With r²SCAN with a full core hole, we obtain for an O atom (neighbours Ga at 1.78 Å (which has 4 O), In at 2.05 Å (5 O)) in non-crystalline In–Ga–Zn oxide with [In]:[Ga]:[Zn] = 4:2:3 (quenched, defect-free, sample ID 4, 1 eV broadening applied, energy calibrant: measured ZnO peak) (remark: not checked against measurements; a learned potential made the glass) a cross section at the 1st of 3 maxima in the O K-edge NEXAFS spectrum of 1.08 Mb, a σ_abs at O K-edge peak 2 of 3 of 0.75 Mb and an absolute height of the 3rd of 3 oxygen K-edge absorption peaks of 0.44 Mb. Calculations on the SbBr + H channel of gas-phase SbHBr dissociation with ωB97M-V//ωB97X-D3(BJ) (remark: not checked against measurements) yield a bond cleavage energy at 0 K of 2.51 eV. Calculations on N diffusion into the Rh(100) surface (1.7 N/nm², most stable site at depth ≤ 2.15 Å → most stable site at 2.15–4.3 Å depth) with BEEF-vdW on rescaled rev-vdW-DF2 geometries yield an E_a (overall, without ZPE) of 1.83 eV. With PBEsol, we obtain for NbPd2 (space group Immm) (remark: not checked against measurements) an electron-phonon coupling parameter of 0.358, an a-axis transport EPC constant of 0.443, an electron–phonon transport coupling parameter λ_tr for current along b of 0.329, a λ_tr,c of 0.344 and an ω_log of 17.1 meV. Calculations on the reaction Hf* + 4 F* + 4 SiCl4(g) → Hf vacancy + HfCl4(g) + 4 SiFCl3(g) at a top Hf atom (originally bonded to 6 F) on non-crystalline HfF4 (1.39 nm² surface cell) with ωB97M-V//r²SCAN+rVV10 (remark: r2SCAN+rVV10 missed its lab check on which materials etch; one site of one small amorphous model) yield an overall energy of reaction per atom etched of 1.72 eV. With LC-ωPBE-D3(BJ)/SMD//B3LYP-D4, we obtain for the aqueous cleavage of the Ti-N bond of Ti(OH)3-NHTi(OH)3 (a cluster model of the oxidised surface of a nitride of Ti) by water (helped by NH3) (3 additional explicit water molecules, 1 M etchant, hydrolysis) (remark: this method missed its lab check; includes the metal's uptake of water; the metal may hold too few waters; forms with a further bridge, which can be much lower, were left out) a Gibbs energy change ΔG for forming the prereaction complex from the separated reactants at 25 °C of -40.0 kJ mol⁻¹, a relative Gibbs free energy of the Ti–N cleavage TS at 25 °C (separated reactants = 0) of -6.1 kJ mol⁻¹ and a free energy of the product complex with respect to the isolated reactants at 25 °C of -93.9 kJ mol⁻¹. With HSE06 ΔSCF on r²SCAN geometries, we obtain for C on La's site in hexagonal La2O3 (space group P-3m1) (charge +1, on the O site with 4 La at 2.37 to 2.45 Å, atom: O with 5 La at 2.42 to 2.87 Å, 3.5 Å from the defect) (remark: such values missed their lab check) an O 1s XPS chemical shift vs. the equivalent site in the defect-free crystal of -0.11 eV and an O 1s core-level binding energy shift relative to the average over O sites in the perfect crystal of -0.38 eV. With r2SCAN, we obtain for N_O in amorphous In-Ga oxide (In:Ga = 1:5) (on a threefold-coordinated O site with Ga neighbors at 1.84, 1.90 and 1.98 Å in the pristine host) (remark: a learned potential made the glass; not checked against measurements, and a related check on crystals missed; a single hole may be bound too weakly; one site in one model) a donor ionization energy (+/0) of 0.85 eV and an E(+/0) - E_VBM of 1.24 eV.